Simulation summary

According to r²SCAN, monoclinic PdAuTeO₆ in C2/c has a net magnetic moment μ of 0.00 Bohr magnetons per atom.

At the r²SCAN level, tetragonal Ti₃Ni₂Rh in P4/mmm shows a net magnetic moment μ of 0.13 Bohr magnetons per atom.